Crystal  Symmetry  Case  Functional  Remark  Result
intermetallic UBi2  P4/nmm  (001)-oriented surface, film 8.8 angstroms in thickness  GGA-PBEsol  not the ground state  total magnetic moment per atom 0.7 Bohr magnetons per atom
Sc2Pt4AlGe (scandium platinum aluminum germanide)  Amm2  -  HSE  -  D(E) averaged from about 0.4 eV below to about 0.4 eV above EF 0.217 states/eV per atom
intermetallic SrPtAu11  P-1  Pd_Au defect (next to 11 Au, 1 Pt and 1 Sr), 1 out of 22  MS-B86bl  doubtful: it includes the strain energy of another functional's geometry  substitution energy -0.1 eV
Pd4Ni4SnGe3 (palladium nickel tin germanide)  Fmm2  -  HSE  -  ΔEf -0.5 eV/atom
Ca3Mg3In2Ga  -  (10-10) film, about 14 Å thick (on the ordered crystal's own axes)  HSE  doubtful  D(E) averaged from about 0.2 eV below to about 0.2 eV above EF 0.438 states/eV per atom
intermetallic V2MoAu  P4/nmm  (101)-oriented surface, film 9.0 angstroms in thickness  r2SCAN+SOC  -  E_vac − EF 4.2 eV
CsGaO2 (cesium gallium oxide)  C2/m  -  rMS-RPBEl  -  average volume per atom 15 A^3/atom
intermetallic CaZnPb  P6_3mc  (10-10)-oriented surface, film 12.2 angstroms in thickness  r²SCAN  -  computed band gap 0.0 eV
CaIr4Si2 (calcium iridium silicide)  P4_2/mnm  Ir_Ca⁰ defect, 28-site supercell, all Δμ = 0 relative to the elemental phases  GGA-PBEsol  -  formation energy E_f 4.3 eV
intermetallic Co3PtPd  R3m  Pt_Pd⁰ defect, 35 atoms per supercell  GGA-PBEsol  -  D(E) averaged from about 0.4 eV below to about 0.4 eV above EF 1.058 states/eV per atom; spin polarisation near the Fermi level -62.03 %; total spin magnetic moment of the cell 41.42 μB; largest atomic spin magnetic moment 1.910 μB
BaPt2InSn  P21/m  (010) surface, 4.7 Å film  r2SCAN+SOC  doubtful: it includes the strain energy of another functional's geometry  surface energy σ 0.7 J m-2
ScAlN2  P2/m  neutral Sc vacancy (site 2 of 3), 32-atom cell  r2SCAN-L  doubtful: the moment doesn't fit the electron count, so bands are partly filled on this k-mesh  total spin magnetic moment of the cell 2.345 μB; largest atomic spin magnetic moment 0.399 μB
Sr2MoAlO6 (strontium molybdenum aluminum oxide)  Fm-3m  V_Sr⁰ defect, 40 atoms per supercell  r²SCAN  -  D(E) averaged from about 0.4 eV below to about 0.4 eV above EF 0.261 states/eV per atom; spin polarisation near the Fermi level 70.98 %; total spin magnetic moment of the cell 2 μB; largest atomic spin magnetic moment 0.329 μB
SnSb4Se7  P2_1/m  Al_Sn defect, 1 out of 4  BEEF-vdW  doubtful: it includes the strain energy of another functional's geometry  substitution energy 0.1 eV
Ba4Ag2N (barium silver nitride)  P2_1/m  (010)-oriented surface, film 3.8 angstroms in thickness  GGA-PBEsol  doubtful: the cells may differ in a second way, such as a distortion that only some of them made, so their differences needn't come from the stated change  E_vac − EF 2.3 eV
cubic perovskite SrFeO3  Pm-3m  Ge_Fe defect, 25% Ge doping  PBEsol+DMFT  -  maximum dynamically screened moment of a d shell in the paramagnetic state 3.750 μB; max. d-shell μ_inst 3.911 μB
ordered Hf0.625Zr0.375C  P3m1  vanadium substituting for Zr (site 2 of 3), 1 out of 9  r²SCAN  -  substitution energy 1.7 eV
Ra2TeH2  I4/mmm  (101) surface, 4.2 Å film  HSE  -  surface energy σ 0.4 J m-2
intermetallic Ru2Rh2NiAl5  P4mm  -  GGA-PBEsol  -  C33 361.0 GPa; C44 120.5 GPa; polycrystalline Poisson's ratio ν (Hill average) 0.263; polycrystalline longitudinal sound velocity 6.813 km/s; polycrystalline transverse sound velocity 3.861 km/s; θD from elastic constants 545.3 K
Y8Ge3SbTe4  R-3m  Te_Ge⁰ defect, 32 atoms per supercell  r2SCAN+SOC  -  D(E) averaged from about 0.4 eV below to about 0.4 eV above EF 0.265 states/eV per atom
intermetallic BaSr2Pd  Cmcm  (001)-oriented surface, film 5.2 angstroms in thickness  HSE12s  doubtful: it includes the strain energy of another functional's geometry  surface energy σ 0.4 J m-2
4Hb-TaSe2  P6_3/mmc  Re_Ta defect (site 2 of 2), 1 out of 12  rVV10  -  substitution energy 1.1 eV
Zr5FePt2  Pbam  (100) surface, 10.7 Å film  GGA-PBEsol  -  surface energy σ 1.6 J m-2
MgCu5  R32  (10-10) surface, 7.8 Å film  MACE-MPA-0 (machine-learned potential)  -  surface energy σ 1.2 J m-2
NaScIn2Cl6 (sodium scandium indium chloride)  R3  Br_Cl defect (next to 1 Na and 1 Sc), 1 out of 18  r²SCAN  -  cell parameter a 7.386 Å; length of lattice vector c 17.67 Å; average distance from the impurity site to the 2 nearest atoms 2.784 Å; change in average atomic volume 0.792 %
intermetallic MoIr3Al2  P4/mmm  (110)-oriented surface, film 8.1 angstroms in thickness  HSE  doubtful: it includes the strain energy of another functional's geometry  surface energy σ 2.8 J m-2
BaYNO  Pca2_1  (010)-oriented surface, film 8.4 angstroms in thickness  HISS  -  electron affinity (EA) 0.7 eV
LaZnSi (lanthanum zinc silicide)  I4_1md  -  GGA-PBEsol  -  D(E) averaged from about 0.4 eV below to about 0.4 eV above EF 0.653 states/eV per atom
TiS3 (titanium sulfide)  P2_1/m  Ga_Ti defect, 1 out of 8  r2SCAN+D3(BJ)  -  cell parameter a 5.015 Å; lattice parameter b 3.435 Å; length of lattice vector c 8.864 Å; average distance from the impurity site to the 8 nearest atoms 2.712 Å; change in average atomic volume 2.719 %
intermetallic Zr2Co  I4/mcm  Ti_Zr defect, 1 out of 16  HISS  -  D(E) averaged from about 0.4 eV below to about 0.4 eV above EF 0.681 states/eV per atom
orthorhombic CuGeO3  -  Au_Ge defect, 1 out of 6  r²SCAN  not the ground state  largest atomic spin magnetic moment 0.687 μB
intermetallic RuNi  P3m1  -  optB88-vdW  -  D(E) averaged from about 0.4 eV below to about 0.4 eV above EF 1.361 states/eV per atom